Computed values

According to HSE06-D3(BJ)//r²SCAN+rVV10, the reaction NH3(g) → NH2* + H* (dissociative adsorption; NH2 goes to the In atom and H to the As atom) at two bonded surface atoms (bare In and bare As) on adsorbate-free InAs(110) (1.57 nm² supercell) (remark: r2SCAN+rVV10 missed its lab check on barriers) has an activation barrier from the adsorbed state of 2.23 eV, a relative energy of the transition state (zero = separated reactants) of 1.07 eV and a reverse barrier height Eb,rev of 0.49 eV. According to PBEsol at r²SCAN's lattice, B on Al's site next to Mg on Al's site in wurtzite AlN in P63mc (charge 0, Cs symmetry, local vibrational mode: the highest of 3, mainly a stretch of N-B) has a harm. freq. of 1059 cm⁻¹.